Computed values

1. α-quartz SiO2(0001), bare and siloxane-reconstructed, band of the antisymmetric deformation of CH3 bonded to Si (6 modes per cell) at the reacting site after the step SiMe3(NMe2) → SiMe3* + NMe2*, supercell cross-section 1.4 nm²: DFT (PBEsol) (remark: not checked against measurements; the product may have lower forms; rough, from few k-points) IIR per cell (in-plane, x + y) 5.5 km/mol